First-principles data

| Crystal | Space group | Theory | Debye temperature ΘD from the average sound velocity [K] |
|---|---|---|---|
| Al2SiSe | I-42d | PBEsol | 383.6 |
| ordered Mg0.5Cd0.5S0.75Se0.25 | Pmmm | r2SCAN | 373.7 |
| MgCd5S2Se4 | Cm | PET-OMAD-S (machine-learned potential) | 194.7 |
| PdFe4Ni2 | P-1 | MACE-MPA-0 (machine-learned potential) | 356.1 |
| ordered Mg0.5Hg0.25Zn0.25S | P3m1 | PBEsol | 258.4 |
| Y2Cu2Ga | Immm | PBEsol | 280.1 |
| Cs3Bi3S3Te2Se | Cm | r2SCAN | 175.3 |
| Zr2TiSnO8 | Pmma | rigid-ion Morse (force field) | 665.2 |
| K2ICl | P4/mmm | LDA | 177.6 |
| MgSc2MnO6 | R-3 | PBEsol | 676.1 |
| Sc2CoAs | Amm2 | r2SCAN | 422.5 |
| NiCu4Al2 | Cm | PBEsol | 376.4 |